Simulation summary

r2SCAN+rVV10 gives potassium thallium cerium selenide (KTl₃Ce₂Se₆) [C2/m, #12] a volume per atom of 30.6 A^3/atom.

DFT (r2SCAN) predicts that tantalum gallium silicide (Ta₅Ga₂Si) [I4/mcm, #140] has a volume per atom of 16.3 A^3/atom.